DFT results

Formula & Space group & Case & Functional & Result \\
\hline
YAgTe2 & P-421m & (102) surface & r2SCAN & surface energy 0.43 J/m^2 \\
In$_{15}$RhTe$_{8}$S$_{16}$ & Cm & spin-paired calculation & HSEsol & average volume per atom 30.9 A^3/atom \\
CdMoTeO$_{6}$ & P-42$_{1}$m & - & r²SCAN+U+rVV10 & formation enthalpy -1.60 eV per atom \\
μ-Ta$_{7}$Ni$_{6}$ & - & - & r2SCAN & shear modulus μ 108 GPa; E-modulus 280 GPa \\